## In2GaAl2N5 [I-4m2]
GW (G₀W₀@HSE06) results
calculated minimum direct band gap: 2.358 eV

## Li$_2$Bi$_2$O$_2$SSe [P4mm]
rev-vdW-DF2 results
calculated minimum direct band gap: 1.503 eV

## Rb2LiRhBr6 [P-3m1], +3% uniaxial strain along [11-20], other dimensions held
DFT-HSE06 results
calculated minimum direct band gap: 2.861 eV

## AgCd$_2$AlSe$_4$ [I$\bar{4}$2m]
r2SCAN+D3(BJ) results
calculated minimum direct band gap: 1.322 eV

## Ga$_2$BiSbO$_8$ [Immm], on the lattice of Al2BiSbO8
TASK results
calculated minimum direct band gap: 1.460 eV

## ScGaAlN$_3$ [I4mm], at 7.5 GPa
DD-PBE0 results
calculated minimum direct band gap: 1.475 eV

## Rb$_3$OI [Pm$\bar{3}$m]
LC-ωPBE results
calculated minimum direct band gap: 6.880 eV

## SrPbSe$_2$ [R$\bar{3}$m]
DFT-HSE06 results
calculated minimum direct band gap: 2.134 eV